Calculated properties

## low-cristobalite SiO$_{2}$(101) (single-silanol coverage: 4.9 nm⁻²), band of the symmetric C-H stretch of CH3 bonded to Si (2 modes per cell) at the reacting site after the step O-H* + SiMe3Cl → O-SiMe2Cl* + CH4, simulation cell of 1.6 nm²
r2SCAN+rVV10 results
remark: such values missed their lab check in r2SCAN+rVV10; the product may have lower forms
harmonic wavenumber of the band's lowest mode: 3014 cm-1
harmonic wavenumber of the band's highest mode: 3019 cm-1

## Ge1 Sb3 Zr5 (space group P6$_{3}$/mcm), r2SCAN lattice parameters and atomic positions
HSE06 + Boltzmann transport with a constant mean free path results
remark: the same calculation in r2SCAN missed its lab check
apparent carrier density from the size of the mean Hall coefficient at 295 K: 0.459 ×10²² cm⁻³
Hall mobility at 295 K per nm of mean free path: 5.37 cm²/(V s)

## In-Ga-Zn oxide (amorphous, 4:2:3 metal atomic ratio), In atom (neighbours O at 2.07, 2.08, 2.10 and 2.13 Å; nearest metal Ga at 3.12 Å; 2.49 Å from the defect) at interstitial H (charge +1; as a hydroxyl; nearest metals Zn at 2.4 Å, In at 2.5 Å, Zn at 2.5 Å, In at 2.6 Å and In at 2.6 Å)
DFT-r2SCAN results
remark: not checked against measurements; a learned potential made the glass; without the cell's charged background, about 0.2 eV higher per unit of positive charge; with the core hole its sign may differ
initial-state In 1s binding-energy shift (relative to its element's mean in the defect-free film): 0.41 eV
initial-state In 1s binding-energy shift (relative to the same atom without the defect): 0.39 eV

## anatase-phase TiO$_{2}$ with 1 Ti replaced by La and 1 O replaced by F in a cell of 8 formula units, stress-free monoclinic cell (Cm), most stable ordering examined, axes of the anatase prototype with a ≤ b, constant-strain values for one domain at 0 K
DFT (LDA) results
remark: the same calculation in r2SCAN+rVV10 missed its lab check; a very soft mode makes the permittivity uncertain along one axis; functionals give different space groups; the cell is polar, so this may be a frozen ferroelectric's response
mean static permittivity: 46.0
static permittivity along a: 31.7
static permittivity along b: 80.3
static permittivity along c: 26.0

## SiF$_{4}$ adsorbed on the fluorinated wurtzite ZnO(10$\bar{1}$0) surface with a surface F density of 11.9 nm⁻², coverage 0.75 × 10¹⁴ cm⁻², molecular state
ωB97M-V//r2SCAN+rVV10 results
remark: not checked against measurements; distant slab atoms move, so it may depend on the cell's size; the surface is metastable, as it has a lower form; a bond of the surface opens
adsorption energy (negative if bound): -0.70 eV

## Si(111), with one H on each top Si atom, etch step (*Si)3SiH + HCl(g) → (*Si)3SiCl + H2(g) (HCl replacing H), 1.15 nm² cell
r2SCAN+rVV10 results
remark: this method missed its lab check on barriers
activation barrier (from the adsorbed state): 1.32 eV
transition-state energy (relative to the separated reactants): 1.20 eV
reverse barrier (from the adsorbed products): 2.10 eV
overall barrier (largest rise from any state to a later one, desorption included): 1.32 eV

## gaseous Nb(SiH3)I4
ωB97X-D3(BJ) results
dipole moment: 0.71 D

## the gas-phase dissociative ionization e⁻ + GeH3F → GeH2F⁺ + H + 2 e⁻
B2GP-PLYP-D3(BJ)//ωB97X-D3(BJ) results
remark: not checked against measurements
thermochemical threshold energy at 0 K: 11.73 eV

## β-Si$_{3}$N$_{4}$(0001) termination carrying 6.0 NH$_{2}$ + 6.0 NH per nm², N atom (in C7H14HfN3; bonded to 2 H, N and Hf; donating an H bond to N) of the adsorbed product of the step N-Hf(C5H5)(NMe2)2* + N2H4 → N-Hf(C5H5)(NMe2)(NHNH2)* + HNMe2 (earlier: HfCp(NMe2)3 binds at N-H and loses NMe2 as HNMe2), at a coverage of 0.67/nm²
r2SCAN on r2SCAN+rVV10 geometries results
remark: the product may have lower forms
Bader charge of N (ground state): -0.90 e
Bader charge of N (with the core hole, counting its charge): -1.00 e
adsorbate's gain of Bader electrons with the core hole (which overstates the charge transfer): 0.15

## In$_{2}$O$_{3}$ with an amorphous structure, O atom (bonded to 4 In; to 3 In without the defect; 3.78 Å from the defect) at an O vacancy (charge +2; the missing O was bonded to 4 In; nearest metals In at 2.2 Å, In at 2.3 Å, In at 2.3 Å, In at 2.7 Å and In at 3.6 Å)
DFT-r2SCAN results
remark: such values missed their lab check; a learned potential made the glass; includes a lasting rearrangement of the glass
quadrupole coupling C_Q of ¹⁷O: 2.22 MHz
field-gradient asymmetry η: 0.80

## Si(110), with one H on each top Si atom versus amorphous SiO2 with 4.1 OH per nm², initial uptake of GeH4 with no inhibitor, P$_{prec}$ = 10 Pa
transition-state theory on rev-vdW-DF2//r2SCAN+rVV10 (no better than guessing on published processes) results
remark: this method missed its lab check on sticking probabilities; first steps on ideal surfaces, not a film's selectivity; one patch of a glass that a learned potential made; the reference surface relaxed to a lower form; the slab has a lower form; this approach missed its lab check on selectivity; uptake on H-terminated Si(110) may be too high
log10 of the uptake rate on H-terminated Si(110) over that on SiO2 (400 °C): -4.2
log10 of the uptake rate on H-terminated Si(110) over that on SiO2 (500 °C): -3.5
log10 of the uptake rate on H-terminated Si(110) over that on SiO2 (600 °C): -3.0

## Si$_{27}$C$_{18}$O$_{45}$H$_{54}$ model of porous organosilicate glass (SiCOH) with two methyls for every three silicon atoms, one H2O molecule, TS geometry at one supercell's bottleneck, centred 2.07 Å from the nearest atom of the empty host, with a closest H–O contact of 1.98 Å
r2SCAN+rVV10 results
remark: the glass is a bond-switching model
harmonic wavenumber of the guest with the glass held still (7th highest mode): 200 cm-1
harmonic wavenumber of the guest with the glass held still (8th highest mode): 150 cm-1

## gas-phase dissociative ionization e⁻ + RuMe3 → RuMe2⁺ + CH3 + 2 e⁻
ωB97M-V//ωB97X-D3(BJ) results
remark: not checked against measurements
thermochemical threshold energy at 0 K: 9.79 eV

## sphalerite-type AlN with Mg and Ta occupying 16.7% and 8.33% of the cation sublattice, respectively, 0 GPa, Al$_{36}$Mg$_{8}$Ta$_{4}$N$_{48}$ quasirandom supercell, single configuration
DFT-r2SCAN results
remark: the same calculation in HSE06 missed its lab check
calculated band gap (counting any defect levels): 1.04 eV

## cyclo[C(CH2CH3)CH2CH2CH2CH2] adsorbed on Ru(10-11)
rev-vdW-DF2 results
remark: this method missed its lab check
formation energy (against CH4(g) and H2(g)): 4.25 eV

## CuAu-type InGaAs$_{2}$, diffusion of interstitial lithium, an ordered alloy, path: the lowest for long-range travel within one plane, charge +1
DFT-r2SCAN results
remark: a rival form or path lies close; not checked against measurements
lowest principal value of the saddle's elastic dipole less the ground state's orientation average (positive if it expands the crystal): -0.6 eV
middle principal value of the saddle's elastic dipole less the ground state's orientation average (positive if it expands the crystal): 1.1 eV
highest principal value of the saddle's elastic dipole less the ground state's orientation average (positive if it expands the crystal): 2.1 eV

## wurtzite GaN, interstitial manganese atom, atoms exchanged with reservoirs of the pure elements
DFT-HSE06 results
remark: a lower state may be missing; a hybrid suits this metal reservoir poorly; not checked against measurements
formation energy with Fermi level in mid gap: 3.44 eV
most stable charge with Fermi level in mid gap: 2 e
formation energy with Fermi level at valence band top (charge +2): 0.23 eV
formation energy with Fermi level at valence band top (charge +1): 2.83 eV

## neutral Ge atom interacting with a neutral Sb atom in vacuum, lowest electronic state found, relative to the separated-atom limit
scalar-relativistic LDA results
remark: not checked against measurements
interaction energy (2.2 Å apart): -3.507 eV

## gaseous SnCl4(PH3), name: tetrachloro(phosphine)tin
PBE0-D3(BJ)//ωB97X-D3(BJ) results
remark: not checked against measurements; DFT may falsely share the charge between the ion's pieces
adiabatic ionization energy (the cation is in loosely held pieces): 9.09 eV

## Sr-Pd-In compound SrPdIn$_{4}$ (space group Cmcm), r²SCAN geometry, a < c < b setting
LAK results
ballistic conductance per area (across the (111) plane): 0.495 ×10¹⁵ S/m²

## Mg-doped wurtzite ZnO with Mg on 25% of cation sites, confined to alternate (0001) planes, Zn$_{36}$Mg$_{12}$O$_{48}$ supercell, zero stress
r2SCAN+rVV10 results
density: 5.041 g/cm³
effective polar phonon frequency (perpendicular to c): 430 cm-1
effective polar phonon frequency (along c): 404 cm-1

## aluminum nitride (AlN) (space group P6$_{3}$mc), primary knock-on nitrogen atom, B4 (wurtzite) structure, knock-on atom with 4 bonds to Al, 192-atom box at 0 K, knock-on direction [0.19 0.81 -1 0.17], 14° from aiming at a first neighbour, Al atom at forward distance 1.8 Å and lateral offset 0.4 Å
r2SCAN molecular dynamics results
farthest excursion of the struck atom (after a recoil of 35.7 eV): 2.31 Å
farthest excursion of the struck atom (after a recoil of 42.8 eV): 2.64 Å
farthest excursion of the struck atom (after a recoil of 51.4 eV): 2.45 Å
farthest excursion of the struck atom (after a recoil of 56.3 eV): 2.67 Å
farthest excursion of the struck atom (after a recoil of 61.6 eV): 4.17 Å

## wurtzite GaN with La on 16.7% of the cation sites, (0001) film at +3% biaxial strain, one quasi-random Ga40La8N48 cell, lowest unconstrained path found for polarization reversal in 48 formula units
DFT-PBEsol results
remark: not checked against measurements
switching barrier: 56.3 meV per formula unit

## Cu adatom on freestanding monolayer 1T-HfS$_{2}$
rev-vdW-DF2 results
remark: depends on the cell's size; not checked against measurements
binding energy of the free neutral atom to the sheet (positive if bound): 2.58 eV

## monoclinic P21/c HfO$_{2}$ with 6.25% cation-site In doping and 1.56% of O sites vacant for charge compensation, 0 GPa, Hf$_{30}$In$_{2}$O$_{63}$ quasirandom supercell, single configuration
DFT-r2SCAN results
remark: not checked against measurements
energy relative to the polar Pca21 phase: -59.2 meV per formula unit

## parallel bilayer of GaSe-type AlTe on InSe in AbbA BccB stacking, stacking listed bottom to top, anions in uppercase, layers strained to a common in-plane lattice constant
rev-vdW-DF2 results
remark: not checked against measurements
valence band maximum relative to the vacuum above: -5.403 eV
conduction band minimum relative to the vacuum above: -4.430 eV

## MoO(N(CH$_{3}$)$_{2}$)(ads) on Mo(110)
optB88-vdW//rev-vdW-DF2 results
remark: the same calculation in rev-vdW-DF2 missed its lab check
formation energy (against Mo(s), CH4(g), NH3(g), H2O(g) and H2(g)): -0.31 eV

## amorphous Si$_{2}$N$_{2}$O with 1.7 × 10¹⁴ NH$_{2}$/cm², 3.4 × 10¹⁴ OH/cm² and 3.4 × 10¹⁴ NH/cm², etch step (*NH)2(*O)SiF + HF(g) + H2O(g) → (*NH)2SiF2 + *OH + H2O(g) (HF breaking the Si-O back bond, with H2O as the proton's relay), site: Si, initial bonds (Å): F 1.59, O 1.64, N 1.69, N 1.71, bond broken: 1.64 Å, cell area: 1.18 nm²
transition-state theory on HSE06-D3(BJ)//r2SCAN+rVV10 results
remark: r2SCAN+rVV10 missed its lab check on barriers; a lower path may exist; its edge-sharing tetrahedra may be unusually reactive; one patch of a glass that a learned potential made; one site of one small amorphous model; the surface is metastable, as it has a lower form
log10 of the rate constant of crossing the barrier in s⁻¹ (from the adsorbed state, 25 °C): -22.5
log10 of the rate constant of crossing the barrier in s⁻¹ (from the adsorbed state, 250 °C): -7.9
log10 of the rate constant of crossing the barrier in s⁻¹ (from the adsorbed state, 600 °C): -0.2

## thermal ALD of RuSi on Ru/Si-terminated CsCl-type RuSi(110) from Ru(tmm)(CO)3, then Si2H6, doses: 10 Pa for 2 s then 100 Pa for 10 s, with 5 s purges, tmm: trimethylenemethane
a mean-field microkinetic model on rev-vdW-DF2 (worse than guessing on published processes) results
remark: this model missed its lab check; the model has no sink for the precursor's carbon, so any that stays limits growth; no growth of RuSi; that may be false, as this functional puts deposition too far uphill
net Ru growth per cycle (100 °C): 0.00 atoms/nm²
net Si growth per cycle (100 °C): 0.00 atoms/nm²

## pristine amorphous HfO$_{2}$ surface, ligand transfer O* + COF2 → O-COF* + F*, which hands F to a top Hf atom (originally bonded to 5 O), cell area 1.19 nm²
transition-state theory on rev-vdW-DF2//r2SCAN+rVV10 results
remark: not checked against measurements; one patch of a glass that a learned potential made
log10 of the rate constant of crossing the barrier in s⁻¹ (from the adsorbed state, 150 °C): 11.7
log10 of the rate constant of crossing the barrier in s⁻¹ (from the adsorbed state, 250 °C): 11.8
log10 of the rate constant of crossing the barrier in s⁻¹ (from the adsorbed state, 350 °C): 11.8

## gaseous PdCpF, name: (cyclopentadienyl)fluoropalladium
binary-encounter-Bethe (BEB) theory on Hartree-Fock orbitals with an ωB97M-V threshold results
remark: not checked against measurements; Hartree-Fock's electronic state may differ from DFT's; a ground state's spin is unsure
total electron-impact ionization cross section at 70 eV: 15.2 Å²
total electron-impact ionization cross section at 100 eV: 15.3 Å²
total electron-impact ionization cross section at 200 eV: 12.8 Å²
total electron-impact ionization cross section at 500 eV: 7.88 Å²
total electron-impact ionization cross section at 1000 eV: 4.87 Å²

## the reaction Ta(CH3)3Cl2* + AlI3* → Ta(CH3)3Cl* + AlClI3* on Al-terminated Al3Ta(110)
r2SCAN+rVV10//rev-vdW-DF2 results
remark: this method puts whole depositions too far uphill; an adsorbed state has a lower form, perhaps behind a barrier; a bond is so stretched that an adsorbate may be little more than its pieces
reaction energy (each species adsorbed separately): -1.18 eV